Simulation summary

Q: What does MACE-MPA-0 (machine-learned potential) give for Nb1 O6 Pb2 Sc1 (Amm2) (-2% biaxial strain in the (001) plane)?
A: The E_strained − E_unstrained is 8.780 meV atom⁻¹ and the mean in-plane normal stress in the tension-positive convention is -4.936 GPa.

Q: What does MEAM (force field) give for MnFe2 (C2/m) (+1.5% biaxial strain in the (001) plane, other dimensions held)?
A: The E_strained − E_unstrained is 5.112 meV atom⁻¹ and the mean in-plane normal stress in the tension-positive convention is 4.384 GPa.

Task: estimate the MACE-MPA-0 (machine-learned potential) result for Mg2CeCu9 (P63/mmc) (-1% biaxial strain in the (11-20) plane).
Answer: E_strained − E_unstrained 1.496 meV atom⁻¹ and mean in-plane normal stress in the tension-positive convention -1.603 GPa

Q: What does DFT (PBEsol) give for a two-dimensional structure of ordered GeS0.5Se0.5 (+2% biaxial strain in its plane)?
A: The E_strained − E_unstrained is 5.487 meV atom⁻¹ and the avg. in-plane σ_2D (tension > 0) is 1.218 N/m.

Task: estimate the DFT (PBEsol) result for Ba2 Ga1 S5 Y1 (Cmc2_1) (-1.5% biaxial strain in the (010) plane).
Answer: E_strained − E_unstrained 2.668 meV atom⁻¹ and mean in-plane normal stress in the tension-positive convention -1.097 GPa

Q: What does DFT (PBE) give for Ba2 O6 Sc1 Ta1 (Pmm2) (+1.5% uniaxial strain along [100])?
A: The E_strained − E_unstrained is 2.373 meV atom⁻¹ and the uniaxial stress (+ tensile, − compressive) is 3.564 GPa.

Q: What does DFT (PBE) give for Cd1 Li2 P2 Zn1 (P-4m2) (-2% uniaxial strain along [100])?
A: The E_strained − E_unstrained is 2.420 meV atom⁻¹ and the uniaxial stress (+ tensile, − compressive) is -2.182 GPa.

Task: estimate the PET-OMAD-S (machine-learned potential) result for α-TeO2 (P41212) (-1.2% uniaxial strain along [110]).
Answer: E_strained − E_unstrained 0.840 meV atom⁻¹ and uniaxial stress (+ tensile, − compressive) -1.567 GPa

Q: What does rev-vdW-DF2 give for ordered TiS1.5Se0.5 (P3m1) (+1.5% biaxial strain in the (0001) plane, other dimensions held)?
A: The E_strained − E_unstrained is 3.533 meV atom⁻¹ and the mean in-plane normal stress in the tension-positive convention is 2.221 GPa.

Q: What does PET-OMAD-S (machine-learned potential) give for B20 chromium monosilicide (+3% biaxial strain in the (001) plane)?
A: The E_strained − E_unstrained is 21.27 meV atom⁻¹ and the mean in-plane normal stress in the tension-positive convention is 9.349 GPa.

Task: estimate the PET-OMat-S (machine-learned potential) result for SnSiO4 (Pmn21) (-1% biaxial strain in the (001) plane).
Answer: E_strained − E_unstrained 2.223 meV atom⁻¹ and mean in-plane normal stress in the tension-positive convention -3.488 GPa

Q: What does SevenNet-0 (machine-learned potential) give for W5Mo2 (Fmmm) (+2.25% biaxial strain in the (100) plane)?
A: The E_strained − E_unstrained is 12.61 meV atom⁻¹ and the mean in-plane normal stress in the tension-positive convention is 5.423 GPa.